* HfTiV8Si6 [C2], neutral Hf-on-V antisite, 32-atom cell: r2SCAN+D3(BJ)-ATM density of states within about 0.4 eV of the Fermi level 0.713 states/eV per atom
* PdAl [P2₁3], palladium-site gold, 1 out of 16: r2SCAN+rVV10 density of states within about 0.4 eV of the Fermi level 0.202 states/eV per atom
* IrPt₁₁Ag₄ [P4/mmm], middle pair: DFT-PBEsol density of states within about 0.4 eV of the Fermi level 0.897 states/eV per atom, interaction energy of the pair (negative for attraction) 0.055 eV
* Ca4Pd2N [I4/mmm], neutral O interstitial, 35-atom cell: DFT-PBEsol density of states within about 0.4 eV of the Fermi level 0.326 states/eV per atom
* Ba₃Nb₂S₇ [I4/mmm], neutral sulfur vacancy defect (site 1 of 3), 24 atoms per supercell: DFT-PBEsol (remark: doubtful: the average over energy may be far from the value at the Fermi level itself, and can even change the other way) density of states within about 0.4 eV of the Fermi level 0.471 states/eV per atom
* NbW3Se6Te2 [P3m1]: vdW-DF2 density of states within about 0.4 eV of the Fermi level 0.263 states/eV per atom
* CaAu2Al [P63/mmc], Hf substituting for Ca, 1 in 8: hybrid DFT (HSE06) density of states within about 0.4 eV of the Fermi level 0.281 states/eV per atom
* Ca₃Ir₄Ge₄ [I4̄3m], neutral interstitial boron atom, 33 atoms per supercell: hybrid DFT (HSE06) density of states within about 0.4 eV of the Fermi level 0.268 states/eV per atom
* HfPd₅Si [Cmmm]: hybrid DFT (HSE06) density of states within about 0.4 eV of the Fermi level 0.198 states/eV per atom
* Ca₂Pt₃PdZn₄ [P4̄m2], zinc-site cadmium (site 2 of 3), 1 out of 16: r2SCAN+D3(BJ) density of states within about 0.4 eV of the Fermi level 0.302 states/eV per atom
* Ca₃LaZn₈ [P3], neutral calcium vacancy defect (next to 1 Ca, 3 La and 12 Zn), 36 atoms per supercell: hybrid DFT (HSE06) density of states within about 0.4 eV of the Fermi level 0.402 states/eV per atom
* Ti₆O [C2/m], titanium-site lead, 1 out of 24: HISS density of states within about 0.4 eV of the Fermi level 0.575 states/eV per atom